Simulation summary

Task: estimate the r2SCAN result for ScHfB3 (Cmcm).
Answer: enthalpy of formation -0.8 eV atom⁻¹

Task: estimate the HSEsol result for PbCu16Hg8Si7Te32 (P-42m).
Answer: enthalpy of formation -0.2 eV atom⁻¹

Task: estimate the PBEsol result for Au2Ta4N3 (P63/mmc).
Answer: enthalpy of formation -0.8 eV atom⁻¹

Task: estimate the r2SCAN result for vaterite-type yttrium orthoborate (C2/c).
Answer: enthalpy of formation -3.4 eV atom⁻¹

Q: What does r2SCAN+rVV10 give for Sc18Sn4N17 (R-3m)?
A: The enthalpy of formation is -2.0 eV atom⁻¹.

Task: estimate the r2SCAN+rVV10 result for Rh4CuIn5 (P4/m).
Answer: enthalpy of formation -0.4 eV atom⁻¹

Q: What does r2SCAN+rVV10 give for PrIF2 (R-3m)?
A: The enthalpy of formation is -3.6 eV atom⁻¹.

Q: What does r2SCAN give for Ti5V7Ge8C8 (P-3m1)?
A: The enthalpy of formation is -0.6 eV atom⁻¹.